First-principles data

- NbWSiP (Imm2, no. 44): GGA-PBEsol ΔHf -0.61 eV/atom